Computed values

CdPbGeO4 (No. 26); r2SCAN (remark: without LO-TO splitting); maximum zone-center phonon frequency (no LO-TO splitting) 541 1/cm
magnesium copper aluminum selenide (Mg2CuAlSe4) (No. 121); SOGGA (remark: without LO-TO splitting); maximum zone-center phonon frequency (no LO-TO splitting) 347 1/cm
Ba2Cu2CoO2Se2 (No. 139); PET-OMat-S (machine-learned potential) (remark: doubtful: it relaxed to a cell whose proportions differ from the given one's by over 8%; without LO-TO splitting); maximum zone-center phonon frequency (no LO-TO splitting) 387 1/cm
Sn2HfSiO6 (No. 146), -3% biaxial strain parallel to (0001); r²SCAN+rVV10 (remark: without LO-TO splitting); maximum zone-center phonon frequency (no LO-TO splitting) 752 1/cm
Au2SnSb (R-3m), +0.75% biaxial strain in the (11-20) plane; PET-OMat-S (machine-learned potential) (remark: without LO-TO splitting); maximum zone-center phonon frequency (no LO-TO splitting) 117 1/cm
Sc3As2S (Immm); PET-MAD-S 1.6 (machine-learned potential) (remark: without LO-TO splitting); maximum zone-center phonon frequency (no LO-TO splitting) 264 1/cm
VMo2 (I4/mmm); PET-OMat-S (machine-learned potential) (remark: without LO-TO splitting); maximum zone-center phonon frequency (no LO-TO splitting) 290 1/cm
CaMgSbH (No. 129), lattice parameters set to CaMgBiH values; PET-OMAD-S (machine-learned potential) (remark: without LO-TO splitting); maximum zone-center phonon frequency (no LO-TO splitting) 759 1/cm